Compound; System; Method; Remark; Effective coordination number in cation layer 1, counted from the surface with the higher vacuum level; Effective coordination number in cation layer 2, counted from the surface with the higher vacuum level; Effective coordination number in cation layer 3, counted from the surface with the higher vacuum level; Effective coordination number in cation layer 4, counted from the surface with the higher vacuum level; Effective coordination number in cation layer 5, counted from the surface with the higher vacuum level; Effective coordination number in cation layer 6, counted from the surface with the higher vacuum level
T-phase (P42/nmc) ZrO₂ (110) film with 6 layers of metal ions and vacuum on both sides; indexing cell 3.6 Å × 3.6 Å × 5.2 Å, HCl uptake of 1 per 26 Å² per side; r²SCAN+rVV10; "not checked against measurements; it may have no barrier to the lower form; sensitive to the arrangement of H; only metastable"; 6.1; 6.5; 6.6; 6.7; 6.4; 6.1